the aqueous cleavage of the Si-O bond of Si(OH)3-OB(OH)2 (a cluster model of borosilicate glass) by HF with H3PO4, 3 further explicit waters, etchant at 1 mol/L, its parts already together, associative path / LC-ωPBE-D3(BJ)/SMD//B3LYP-D4 (remark: this method missed its lab check) / overall free-energy barrier ΔG‡ (25 °C, largest climb from the reactants or any earlier minimum) 66.7 kJ mol⁻¹ / log10 k (Eyring, per bond, k in s⁻¹, 25 °C, 1 M preassociated etchant) 1.1
the aqueous cleavage of the Si-N bond of Si(NH2)3-NH2 (a cluster model of silicon nitride) by water, 2 further explicit waters, in pure water, an alternative to the lowest path found, associative path / ωB97M-V/SMD//B3LYP-D4 (remark: this method missed its lab check; ωB97M-V's Si-N barriers are far below those from measured etch rates) / overall free-energy barrier ΔG‡ (25 °C, largest climb from the reactants or any earlier minimum) 80.3 kJ mol⁻¹
Si–O bond cleavage in Si(OSiH3)F2-OSiH3 (a cluster model of SiO2) by HF2⁻ in aqueous solution, 4 further explicit waters, etchant at 1 mol/L, associative path / r2SCAN-D4/SMD//B3LYP-D4 (remark: this method missed its lab check; rough, as its top isn't a saddle) / overall free-energy barrier ΔG‡ (25 °C, largest climb from the reactants or any earlier minimum) 21.6 kJ mol⁻¹ / base-10 logarithm of the per-bond Eyring rate in s⁻¹ at 25 °C and an etchant concentration of 1 mol L⁻¹ 9.0
aqueous cleavage of the Si-Si bond of SiH3-SiH3 (a cluster model of silicon) by water, 6 further explicit waters, in pure water, associative path / LC-ωPBE-D3(BJ)/SMD//B3LYP-D4 (remark: this method missed its lab check) / overall free-energy barrier ΔG‡ (25 °C, largest climb from the reactants or any earlier minimum) 130.4 kJ mol⁻¹ / lg(k/s⁻¹) per bond from Eyring theory in pure H2O at 25 °C -10.1